First-principles data

RuAu (space group P4/nmm), on the lattice of NiAu
functional: HSE06 hybrid DFT
remark: doubtful: it relaxed to a cell whose proportions differ from the given one's by over 8%; without LO-TO splitting
highest phonon wavenumber at q = 0 (without LO–TO splitting): 284 cm-1

Cd1 Hg1 Mg1 Te4 Zn1 (space group No. 8), (010) biaxial strain, ε = -2%
functional: DFT (PBEsol)
remark: without LO-TO splitting
highest phonon wavenumber at q = 0 (without LO–TO splitting): 258 cm-1

Nb1 Si8 V1 W2 (space group No. 123)
functional: PET-OMat-S (machine-learned potential)
remark: without LO-TO splitting
highest phonon wavenumber at q = 0 (without LO–TO splitting): 405 cm-1

Ge3 S2 Sn2 Te3 (space group No. 8)
functional: r2SCAN meta-GGA
remark: without LO-TO splitting
highest phonon wavenumber at q = 0 (without LO–TO splitting): 254 cm-1

NbMo4 (space group R-3m)
functional: r2SCAN meta-GGA
remark: without LO-TO splitting
highest phonon wavenumber at q = 0 (without LO–TO splitting): 248 cm-1

ordered W0.5Mo0.5Pt2 (space group No. 123), ε_[001] = +0.8%, uniaxial
functional: DFT (PBEsol)
remark: without LO-TO splitting
highest phonon wavenumber at q = 0 (without LO–TO splitting): 234 cm-1

As4Te5 (space group P21/m)
functional: r2SCAN+D3(BJ)
remark: without LO-TO splitting
highest phonon wavenumber at q = 0 (without LO–TO splitting): 229 cm-1

P1 S2 Sc1 Se2 (space group No. 5)
functional: DFT-LDA
remark: without LO-TO splitting
highest phonon wavenumber at q = 0 (without LO–TO splitting): 561 cm-1

Cu2 La1 Mg1 (space group No. 194)
functional: DFT (PBEsol)
remark: without LO-TO splitting
highest phonon wavenumber at q = 0 (without LO–TO splitting): 250 cm-1

Ca1 F6 Mg1 Rb2 (space group No. 225)
functional: HSE06 hybrid DFT
remark: without LO-TO splitting
highest phonon wavenumber at q = 0 (without LO–TO splitting): 466 cm-1

Mo1 N1 Ti1 (space group No. 129)
functional: PET-OMat-S (machine-learned potential)
remark: without LO-TO splitting
highest phonon wavenumber at q = 0 (without LO–TO splitting): 614 cm-1

Zn4SeS3F4 (space group P1)
functional: DFT (PBEsol)
remark: without LO-TO splitting
highest phonon wavenumber at q = 0 (without LO–TO splitting): 505 cm-1